DFT results

harmonic transition-state theory on optB88-vdW//rev-vdW-DF2 predicts that the decomposition of Si3H8* to SiH3SiH2SiH2* + H* over silicon-terminated NbSi2(10-12) with preadsorbed fluorine (16.3 atoms/nm²) (A = 1.53 nm²) (remark: the same calculation in rev-vdW-DF2 missed its lab check on clean surfaces' barriers; the layer has a lower arrangement that the search missed; the barrier may be far too high, as the path may not begin at the reactant's lowest pose; the surface itself rearranges; counts from the reactant's rearranged layer; the top may be too high, as its layer is in a higher form than the reactant's; may include a further rebuilding of the surface) has a decadic logarithm of the reactive sticking coefficient at 300 °C in the absence of blocking by the layer of -17.5.
harmonic transition-state theory on RPBE//rev-vdW-DF2 predicts that the surface step HCl_ads → Cl_ads + H_ads on Mo3Si(110) (Si-terminated) with 11.8 O per nm² preadsorbed (A = 1.35 nm²) (remark: the layer has a lower arrangement that the search missed; the surface itself rearranges) has a decadic logarithm of the reactive sticking coefficient at 300 °C in the absence of blocking by the layer of -8.2.
harmonic transition-state theory on r2SCAN+rVV10//rev-vdW-DF2 predicts that the reaction Ru(C2H5)Cp(CO)2* → Ru(C2H5)Cp(CO)* + CO* on Ru(0001) precovered with 10.1 O per nm² (1.59 nm² cell) (remark: the same calculation in rev-vdW-DF2 missed its lab check on clean surfaces' barriers; any barrier to entering the layer is left out; may be too fast, as any rise to the separated fragments isn't counted) has a decadic logarithm of the reactive sticking coefficient at 300 °C in the absence of blocking by the layer of 0.0.
harmonic transition-state theory on rev-vdW-DF2 predicts that Rh(CH2CHCH2)(CO)2* scission to Rh(CH2CHCH)(CO)2* + H* on Si-terminated RhSi (011) (MnP structure type, axis convention b < a < c) precovered by 20.2 Rh nm⁻² (A = 1.58 nm²) (remark: this method missed its lab check on clean surfaces' barriers; the barrier may be too high, as the path starts above the reactants' lowest state; may be too fast, as any rise to the separated fragments isn't counted) has a log10 of the reaction probability per gas-surface collision at 300 °C of 0.0.